the reaction Al(N(CH3)2)2Cl* → Al(N(CH3)2)2* + Cl* on Al/Sc-terminated Al3Sc(111) / r2SCAN+rVV10//rev-vdW-DF2 (remark: this method puts whole depositions too far uphill) / ΔE_rxn (species adsorbed separately): 0.11 eV
amorphous In-Ga-Zn-O (In:Ga:Zn = 2:3:1), O atom (neighbours Ga at 1.83 Å (which has 3 O), In at 2.22 Å (5 O), In at 2.26 Å (6 O); 3.17 Å from the defect) at an O vacancy (charge +1; the missing O was bonded to 2 Ga and 1 Zn; nearest metals Ga at 1.8 Å, Ga at 1.8 Å, Zn at 2.7 Å, Ga at 3.5 Å and Zn at 3.5 Å) / LAK on r2SCAN geometries (remark: not checked against measurements; a learned potential made the glass; this form is never the stable one in HSE06) / ¹⁷O Fermi contact term: -35.8 MHz / ¹⁷O hyperfine tensor eigenvalue closest to zero: -12.5 MHz / ¹⁷O hyperfine principal value (intermediate in magnitude): -12.9 MHz / ¹⁷O hyperfine principal value (largest in magnitude): -82.0 MHz
the aqueous cleavage of the Si-O bond of SiF3-OSiH3 (a cluster model of SiO2) by OH⁻, 3 further explicit waters, etchant at 1 mol/L, associative path / PBE0-D3(BJ)/SMD//B3LYP-D4 (remark: this method missed its lab check; the change with temperature is unreliable) / lg(k/s⁻¹) per bond from Eyring theory at 80 °C and c(etchant) = 1 mol/L: 3.0
clean TiN(100) surface, reaction [Cl]* + Ru(EtCp)2 → EtCp* + [Cl]Ru(EtCp) (Ru(EtCp)2 = bis(ethylcyclopentadienyl)ruthenium) at a full inhibitor layer of trichloro(propyl)silane (bound by Si(nPr)Cl3 → SiC3H7Cl2* + Cl*; 1.7 per nm²), less one molecule per cell,, 1.78 nm² cell, gas at 10 Pa / transition-state theory on r2SCAN+rVV10 (remark: not checked against measurements; no saddle was found; the products lie above the transition state; with estimated vibrations) / log₁₀ of the net reaction rate per surface site (s⁻¹) at 150 °C, side reactions ignored: -36.9 / log₁₀ of the net reaction rate per surface site (s⁻¹) at 250 °C, side reactions ignored: -26.7 / log₁₀ of the net reaction rate per surface site (s⁻¹) at 350 °C, side reactions ignored: -21.4
amorphous HfO2 with 6.7 OH/nm², reaction [CHO2]* + HfCp(NMe2)3 → NMe2* + [CHO2]Hf(C5H5)(NMe2)2* (HfCp(NMe2)3 = (cyclopentadienyl)tris(dimethylamido)hafnium) at a full inhibitor layer of HCOOH (bound by HCOOH + OH* → CHO2* + H2O; 6.7 per nm²), less one molecule per cell,, 1.19 nm² cell, gas at 10 Pa / transition-state theory on optB88-vdW//r2SCAN+rVV10 (remark: not checked against measurements; from a constrained structure, not a true saddle; one patch of a glass that a learned potential made; the product can fall back, so it assumes a further step that takes 1 s; the top may be a constrained point on the way into the layer; with estimated vibrations) / log₁₀ of the net reaction rate per surface site (s⁻¹) at 150 °C, side reactions ignored: -3.3 / log₁₀ of the net reaction rate per surface site (s⁻¹) at 250 °C, side reactions ignored: -6.6 / log₁₀ of the net reaction rate per surface site (s⁻¹) at 350 °C, side reactions ignored: -8.8
oxidation of the Ge–H bond in the Ge cluster model GeH(GeH3)2-H by H2O2 in aqueous solution, no further explicit waters, etchant at 1 mol/L, one-step oxidation / LC-ωPBE-D3(BJ)/SMD//B3LYP-D4 (remark: this method missed its lab check; a closed shell was kept, though an open one is lower; B3LYP-D4 and ωB97M-V disagree, so the saddle may be misplaced; ωB97M-V's barriers for Ge and SiGe are far above those from measured etch rates) / ΔG‡ at 25 °C (maximum rise in G from the reactants or any prior minimum): 186.7 kJ mol⁻¹ / lg(k/s⁻¹) per bond from Eyring theory at 25 °C and c(etchant) = 1 mol/L: -19.9
quartz (SiO2) [P3221], H at an interstitial site next to a F substitutional on O (H_i–F_O), in its lowest form at each charge / HSE06 (remark: the pair may not be bound; not checked against measurements) / strain derivative of the defect formation energy, dE_f/dε, for biaxial tension in the (001) plane, q = -2, E_F at the VBM: -52 meV/% / dE_f/dε for uniaxial stress ∥ [100] (ε > 0 in tension, q = -2, E_F = E_VBM, min. over orientations): -32 meV/% / max ∂E_form/∂ε for [100] uniaxial stress, tension positive, maximum taken over orientations, charge state q = -2, ε_F = VBM: -21 meV/%
gas-phase reaction FeCpI(CO)2 → FeCpI(CO) + CO / a collision-limit estimate on ωB97M(2)//PBE0-D3(BJ) (remark: not checked against measurements; far from the other functionals; a ground state's spin is unsure) / upper bound on log10(k∞/s⁻¹) at 200 °C: -8.7 / upper bound on log10(k∞/s⁻¹) at 300 °C: -3.8 / upper bound on log10(k∞/s⁻¹) at 400 °C: -0.4
polar orthorhombic (Pca21) HfO2 with Cr on 6.25% of the cation sites and compensating vacancies on 1.56% of the O sites, stress-free, one quasi-random Hf30Cr2O63 cell / r2SCAN+rVV10 / calculated density: 10.201 g/cm3 / ω_eff of the polar phonons: 315 1/cm
amorphous Al2O3 with 7.2 OH/nm², bis(cyclopentadienyl)dihydridomolybdenum adsorbed on a full inhibitor layer of acetic acid (bound by AcOH + OH* → C2H3O2* + H2O; 5.4 per nm²), 1.11 nm² cell, gas at 10 Pa / transition-state theory on optB88-vdW//r2SCAN+rVV10 (remark: not checked against measurements; one patch of a glass that a learned potential made; the reference layer relaxed to a lower form; the slab has a lower form; with estimated vibrations) / log10 θ_eq of the intact molecule at 250 °C, neglecting reactions: -6.4
(100) HfF4, reaction Hf* + F* + H(Me2amd)(g) → Hf(Me2amd)* + HF(g) (Me2amd = N,N'-dimethylacetamidinate) at a top Hf atom (originally bonded to 6 F), 1.52 nm² cell / r2SCAN+rVV10 (remark: not checked against measurements) / energy of reaction for ligand uptake: -0.48 eV
Ru/Si-terminated CsCl-structured RuSi(110) with adsorbed cyclo[CH2CH2CH2CH2CH] / rev-vdW-DF2 / closest C(ads)–Si(surf) contact: 1.95 Å / r_max(C–C), adsorbate-internal bonds: 1.55 Å
bare Mo(110), bis(cyclopentadienyl)dihydridomolybdenum adsorbed on a full inhibitor layer of aniline (bound by aniline → C6H6N* + ½ H2; 2.6 per nm²), 1.54 nm² cell / optB88-vdW//r2SCAN+rVV10 (remark: not checked against measurements) / adsorption energy of the intact molecule, negative when bound: -0.86 eV
an interstitial O2 molecule in amorphous In-Ga-Zn oxide (In:Ga:Zn = 10:1:1), at a site beside a void where it rests at charge 0 as a triplet O2 molecule, with O bonded to Zn at 2.49 Å, and O bonded to no metal, Fermi level at the conduction band minimum, against O2 gas / DD-PBE0 (remark: a learned potential made the glass; not checked against measurements, and a related check on crystals missed; without dispersion; one site in one model) / formation energy of the defect in the 0 charge state: 1.03 eV
YNi2Al3 [P6/mmm], r2SCAN structure / PBEsol + Boltzmann transport with a constant mean free path (remark: not checked against measurements) / [ρ(B) − ρ(0)]/ρ(0) (orbital, B ⊥ J, mean of three axes, Bλ = 100 T nm): 6.5 % / [ρ(B) − ρ(0)]/ρ(0) (orbital, B ⊥ J, mean of three axes, Bλ = 1000 T nm): 96 % / ordinary (orbital) longitudinal magnetoresistance averaged over three axes at a field–mean-free-path product of 100 T nm: 2.9 % / ordinary (orbital) longitudinal magnetoresistance averaged over three axes at a field–mean-free-path product of 1000 T nm: 32 %
ZnSe, Co substitutional on Zn (Co_Zn) / DD-RSH-CAM / nearest-neighbour Co–Se distance, charge state 0: 2.48 Å / off-center displacement of Co (charge state 0): 0.02 Å
(001) face of bare monoclinic WO3, ordered monolayer of the carboxylic acid C13H26O2 (R-COOH → RCOO* + H*, R = dodecyl, H* on a surface anion), 3.69 molecules per nm², 2 per cell / rev-vdW-DF2 (remark: this kind of calculation missed its lab check; such changes were mostly too negative; protons moved, so the layer isn't quite the equation's product) / ΔWF upon coating (vacuum-level offset, band bending not included): -1.91 eV
N-doped amorphous Ga-Zn-O (one N_O, Ga:Zn = 5:1), at an O site originally bonded to Ga at 1.83 Å, Ga at 1.86 Å, Ga at 1.93 Å / HISS (remark: a learned potential made the glass; not checked against measurements, and a related check on crystals missed; one site in one model; includes a lasting rearrangement of the glass) / transition level ε(−/+) measured down from the CBM: 1.96 eV / transition level ε(−/+) measured from the VBM: 2.39 eV
gas-phase reaction Co(iPr-amd)2 → Co(iPr-amd)(CH3) + CH3CH(CH3)NC(CH3)NCHCH3, iPr-amd: N,N'-diisopropylacetamidinate / rev-vdW-DF2//PBE0-D3(BJ) (remark: the same calculation in ωB97M-V missed its lab check on main-group barriers; the saddle lies below the separated products) / ΔH‡ at 298 K for one step: 186.6 kJ mol⁻¹
fluorinated m-HfO2(-111) with 18.3 F/nm², reaction Hf* + 4 F* → Hf vacancy + HfF4(g) at a top Hf atom (originally bonded to already come out onto the surface, 6.3 Å from its site, and has 6 F), in a rebuilt form of the surface, 1.31 nm² cell / HSE06-D3(BJ)//r2SCAN+rVV10 (remark: not checked against measurements; the surface has many rebuilt forms, and lower ones may exist; the surface is metastable, as it has a lower form) / desorption energy (E_des) of the etch product: 2.64 eV
rhombohedral BaTiO3 [R3m], C substitutional on O (C_O) / r2SCAN / nearest-neighbour C–O distance, charge state +6: 1.29 Å / off-center displacement of C (charge state +6): 2.55 Å / nearest-neighbour C–O distance, charge state +4: 1.28 Å / off-center displacement of C (charge state +4): 0.96 Å / nearest-neighbour C–Ti distance, charge state -2: 1.89 Å / off-center displacement of C (charge state -2): 0.04 Å
migration of the Si atom deeper into Al3Ta at its Al-terminated (110) surface, 1.4 Si atoms/nm², from its most stable site on the surface to that 2.15 to 5 Å deep / r2SCAN+rVV10 + harmonic transition-state theory on rescaled rev-vdW-DF2 geometries and vibrations (remark: not checked against measurements; metastable, as a structure with a displaced host atom lies lower; a lower minimum on the outer side makes the barrier from there higher; the saddle leads to a state with a displaced host atom) / decimal logarithm of the rate constant k in reciprocal seconds at 200 °C: -22.7 / decimal logarithm of the rate constant k in reciprocal seconds at 300 °C: -16.7 / decimal logarithm of the rate constant k in reciprocal seconds at 400 °C: -12.5
reaction Ni(CH2CHCH2)(Cp)* + H* → Ni(CH2CHCH2)* + CpH* on Al/Ni-terminated NiAl(110) / r2SCAN+rVV10//rev-vdW-DF2 (remark: the same calculation in rev-vdW-DF2 missed its lab check; the path may rise further; only an estimate, as no saddle converged) / activation barrier from reactants adsorbed at infinite separation: 1.92 eV
pristine Ru(0001), AlCl3 adsorbed on a full inhibitor layer of butanethiol (bound by BuSH → C4H9S* + ½ H2; 5.7 per nm²), less one molecule per cell,, 1.57 nm² cell / transition-state theory on rev-vdW-DF2//r2SCAN+rVV10 (remark: not checked against measurements; with estimated vibrations) / Arrhenius E_a for molecular desorption at 250 °C: 1.96 eV / lg(k_des/s⁻¹), molecular desorption, T = 150 °C: -6.3 / lg(k_des/s⁻¹), molecular desorption, T = 250 °C: -1.9 / lg(k_des/s⁻¹), molecular desorption, T = 350 °C: 1.2
gaseous CoBr3, name: cobalt tribromide / PBE0-D3(BJ)//ωB97X-D3(BJ) (remark: the triplet is spin-contaminated, so the true gap may differ much) / spin-state splitting E_triplet − E_quintet (no ZPE): 0.49 eV
Zn/Hf co-substituted AlN in the layered hexagonal phase, kept flat, with cation-site fractions of 16.7% and 16.7%, respectively, stress-free, one quasi-random Al32Zn8Hf8N48 cell / r2SCAN (remark: not checked against measurements) / energy referenced to the wurtzite polymorph: 171.4 meV per formula unit
gaseous CHClBr2, name: dibromochloromethane / ωB97M-V//ωB97X-D3(BJ) (remark: not checked against measurements; spin-contaminated) / vertical detachment energy of the anion (weakly bound fragments): 3.76 eV
one Cr adatom on free-standing monolayer 1H-MoS2 carrying a columnar O double substitution of S, at the transition state for passing through / r2SCAN+rVV10 (remark: the path crosses beside the opening) / sheet deformation energy: 4.57 eV
amorphous InGaZnO4, In atom (with a share of the trapped electrons; neighbours O at 2.06, 2.20 and 2.25 Å; nearest metal Zn at 2.48 Å; 4.01 Å from the defect) at interstitial H (charge -1; as a hydroxyl; nearest metals Zn at 2.2 Å, Zn at 2.4 Å, In at 2.8 Å, Ga at 2.9 Å and Zn at 3.1 Å) / r2SCAN (remark: a learned potential made the glass; metals trap two of the electrons, and in HSE06 such forms are almost never as stable as charge +1; includes a lasting rearrangement of the glass) / sphere-projected s population difference for the same atom (defective minus defect-free): 0.19
an isolated pair of neutral O and La atoms, lowest electronic state found, relative to the separate atoms / scalar-relativistic PBE0 (remark: not checked against measurements) / energy relative to the separated atoms at R = 0.6 Å: 490.2 eV / energy relative to the separated atoms at R = 0.7 Å: 298.0 eV / energy relative to the separated atoms at R = 0.8 Å: 181.5 eV / energy relative to the separated atoms at R = 0.9 Å: 105.2 eV / energy relative to the separated atoms at R = 1 Å: 57.95 eV / energy relative to the separated atoms at R = 1.1 Å: 29.78 eV
titanium substituting for hafnium near the interface of amorphous HfO2 on amorphous SiO2, 0.4 Å into the amorphous HfO2 from interface 2, at a site bonded to 7 O / HISS (remark: one site in one model; a metastable level in HSE06; not converged with the cell's size; the same calculation in HSE06 missed its lab check) / (-1/-2) charge transition level above the a-HfO2 VBM: 5.18 eV
MeOH adsorbed on Si(100)-(2×1), with one Cl on each dimer atom, coverage 0.85 per nm², intact / r2SCAN+rVV10 / E_def,surf: 0.00 eV / distortion energy of the adsorbate, E_dist,ads: 0.00 eV / E_int between the deformed adsorbate and surface: -0.23 eV / non-local van der Waals contribution to the adsorption energy: -0.11 eV / ΔZPE of adsorption: 0.02 eV / highest harmonic vibrational frequency of the adsorbate: 3794 1/cm